Computed values

According to HSE06, NbTa2Ru3 (Cmmm) (remark: doubtful: the cell and its end members may not have kept one structure) has a formation energy referenced to the Cmmm phases of NbTa5 and NbRu5 of -321.4 meV/atom.